Simulation summary

UPt<sub>3</sub>Rb<sub>2</sub>S<sub>6</sub> (011) surface (Fmmm), outermost layer 2 S, subsurface RbS
functional: DFT (r2SCAN)
energy separation of unfilled surface states below the conduction-band bottom: 0.23 eV
isotropic part of the surface stress tensor (positive for tension): 0.1 N/m